First-principles data

[PBEsol] Pt2PdGe4 (space group R-3m): volume per atom = 17.4 Å³/atom
[SevenNet-0 (machine-learned potential)] Y3Sc2InN6 (space group Cmmm, orthorhombic): formation energy from the elements = -1.45 eV per atom